Simulation summary

r2SCAN+rVV10 gives SrCuPF (P4/mmm) a density ρ of 5.04 g/cc, a signed distance to the hull of all other phases (positive above) of 1 meV/atom, a cohesive energy of the solid of 4.66 eV/atom and a DOS at the Fermi level of 0.26 per eV per atom.